[MACE-MPA-0 (machine-learned potential)] anti-NiAs-type RhB: formation energy = -0.40 eV atom⁻¹
[SCAN+rVV10] rhombohedral Ag2MoBr6 [R-3, No. 148] (remark: doubtful: it includes the strain energy of another functional's geometry): formation energy = -0.70 eV atom⁻¹
[DFT (PBEsol)] rhombohedral Nb6Pt7 [R-3m, No. 166]: formation energy = -0.47 eV atom⁻¹
[PET-MAD-S 1.6 (machine-learned potential)] HgPb3S2SeTe [I4mm]: formation energy = -0.49 eV atom⁻¹
[DFT-LDA] monoclinic Au2GeSe3 [Cc, No. 9] (remark: doubtful: it includes the strain energy of another functional's geometry): formation energy = -0.02 eV atom⁻¹
[DFT (PBEsol)] triclinic ZnCu2In2S5 [P1, No. 1]: formation energy = -0.55 eV atom⁻¹
[HSE06 hybrid DFT] monoclinic ordered GeSe0.5Te0.5 [Cm, No. 8]: formation energy = -0.11 eV atom⁻¹
[vdW-DF-cx] orthorhombic MgRuAl [Amm2, No. 38]: formation energy = -0.25 eV atom⁻¹
[DFT-LDA] monoclinic TiGeSi2O8 [Pm, No. 6] (remark: doubtful: it includes the strain energy of another functional's geometry): formation energy = -2.85 eV atom⁻¹
[PET-OMAD-S (machine-learned potential)] La3In3ZrTe8 [R-3m]: formation energy = -0.89 eV atom⁻¹
[PET-MAD-S 1.6 (machine-learned potential)] tetragonal Pb2SnS2Te [I4/mmm, No. 139]: formation energy = -0.52 eV atom⁻¹
[WC] trigonal Ba2CaS3 [P-3m1, No. 164]: formation energy = -2.29 eV atom⁻¹
[HSE06 hybrid DFT] RbAgHgTe2 [I-4m2]: formation energy = -0.55 eV atom⁻¹
[SevenNet-0 (machine-learned potential)] tetragonal ordered SrAu5Al0.5Ga0.5 [P-4m2, No. 115]: formation energy = -0.45 eV atom⁻¹
[DFT-LDA] orthorhombic TaIr2Co [Amm2, No. 38] (remark: doubtful: it includes the strain energy of another functional's geometry): formation energy = -0.54 eV atom⁻¹
[r2SCAN meta-GGA] BiSe2 [Ibam]: formation energy = -0.11 eV atom⁻¹